| Compound | Case | Theory | r(Ti–Cl) for the bond being broken [angstrom] | Ti–Cl Mayer BO (bond being broken) | r(Si–H) for the bond being broken [angstrom] | Si–H Mayer BO (bond being broken) | Length of the developing titanium–hydrogen bond [angstrom] | Mayer bond order (MBO) of the Ti–H bond being formed |
|---|---|---|---|---|---|---|---|---|
| TiHCl$_3$ + SiH$_4$ → TiH$_2$Cl$_2$ + SiH$_3$Cl TS (ligand exchange, gas phase) | singlet path | ωB97X-D3(BJ) | 2.42 | 0.58 | 1.67 | 0.48 | 1.78 | 0.43 |